Simulation summary

| formula | space group | case | method | (0/−) thermodynamic transition level above the valence band edge [eV] | (0/−) thermodynamic transition level below the conduction band edge [eV] |
|---|---|---|---|---|---|
| BaNaP₃O₉ | P2₁2₁2₁, No. 19 | nitrogen-on-oxygen substitution (NO), 4a site at (0.08, 0.4, 0.78) | HSE06 | 2.38 | 5.08 |